The reaction HfCl4 → HfCl3* + Cl* at a full inhibitor layer of benzenethiol (bound by PhSH → C6H5* + S* + ½ H2; 1.9 per nm²), less one molecule per cell, on bare Ru(0001) slab (1.57 nm² supercell) was studied in rev-vdW-DF2//r2SCAN+rVV10 (remark: not checked against measurements), where its transition-state energy relative to the separated reactants equals -2.16 eV, its E_a from the adsorbed state equals 0.20 eV, its change in transition-state energy due to the inhibitor (inhibited − uninhibited, most favorable site on each) equals 0.16 eV and its energy change of reaction from isolated reactants to adsorbed products equals -2.50 eV.

Within r2SCAN+rVV10, hexafluorobutadiene adsorbed on amorphous SiO2 with 4.1 Si-CH3 per nm² (adsorbed as the whole molecule, 0.69 per square nanometre) (remark: not checked against measurements; one small patch, and a learned potential made the glass; at best metastable, as a reacted form is lower in r2SCAN+rVV10) is found to have an adsorption energy, negative when adsorption is favourable of -0.64 eV.